Computed values

MACE-MPA-0 (machine-learned potential) gives an Au substitutional on Rh (Au_Rh) in cubic V₇Rh (space group Im3̄m, cubic) (1 in every 4 substituted) a substitution energy of 1.4 eV.

SevenNet-0 (machine-learned potential) gives an Al substitutional on Zn (Al_Zn) in hexagonal BaPtZn (space group P6₃/mmc, hexagonal) (1 in every 12 substituted) a substitution energy of -0.5 eV.

HSE06 gives Mo substituting for W in Bi2WO6 (space group Aea2) (1 in 4) (remark: doubtful: two programs disagree under PBEsol) a substitution energy of 0.9 eV.

LDA predicts that an Ir substitutional on W (Ir_W) in 2H-WS₂ (1 in every 8 substituted) (remark: doubtful: it includes the strain energy of another functional's geometry) has a substitution energy of 4.1 eV.

PBEsol gives a Mo substitutional on Fe (Mo_Fe) in tetragonal Zr₅Fe₂Pd (space group I4/mcm, tetragonal) (1 in every 8 substituted) a substitution energy of 1.0 eV.

r2SCAN predicts that an Au substitutional on Ag (Au_Ag) in trigonal NiAgCu₂In₂ (space group P3m1, trigonal) (1 in every 6 substituted) has a substitution energy of -0.4 eV.

vdW-DF predicts that S substituting for O (2-fold site) in WInO4 (space group P21/c) (1 in 16) (remark: doubtful: it includes the strain energy of another functional's geometry) has a substitution energy of 3.3 eV.

PBEsol gives a Co substitutional on Ir (Co_Ir) (4-fold site) in tetragonal Mg₂Ir₅AlB₂ (space group P4/mbm, tetragonal) (1 in every 20 substituted) a substitution energy of 0.3 eV.

r2SCAN+rVV10 predicts that Ni substituting for Pd (next to 1 Te) in Pd13Te3 (space group Fd-3m) (1 in 26) has a substitution energy of 0.6 eV.

HSE06 gives a Mg substitutional on Sr (Mg_Sr) in infinite-layer SrCuO₂ (1 in every 8 substituted) (remark: doubtful: it includes the strain energy of another functional's geometry) a substitution energy of 1.9 eV.

r2SCAN predicts that Zn substituting for Al (site 1 of 2) in Sc9Al3O2 (space group P-3m1) (1 in 6) has a substitution energy of 0.4 eV.

LDA gives a C substitutional on Zn (C_Zn) in zinc-blende ZnTe (1 in every 16 substituted) (remark: doubtful: it includes the strain energy of another functional's geometry) a substitution energy of 5.5 eV.

PET-OMat-S (machine-learned potential) predicts that a Hf substitutional on Ti (Hf_Ti) in trigonal ZrTiSe₃Te (space group P3m1, trigonal) (1 in every 4 substituted) (remark: doubtful: it includes the strain energy of another functional's geometry) has a substitution energy of -0.5 eV.

PBEsol gives a Hg substitutional on Al (Hg_Al) (site 4 of 5) in trigonal InAl₅As₄Sb₂ (space group P3m1, trigonal) (1 in every 20 substituted) a substitution energy of 0.8 eV.

vdW-DF3-opt1 gives a Zn substitutional on Pd (Zn_Pd) (next to 11 Ag and 1 Pd) in orthorhombic Pd₃Ag₁₃ (space group Amm2, orthorhombic) (1 in every 6 substituted) (remark: doubtful: it includes the strain energy of another functional's geometry) a substitution energy of 0.1 eV.

MACE-MPA-0 (machine-learned potential) predicts that an In substitutional on Zn (In_Zn) in orthorhombic Pd₅Zn₂Si (space group Pbam, orthorhombic) (1 in every 8 substituted) has a substitution energy of 0.1 eV.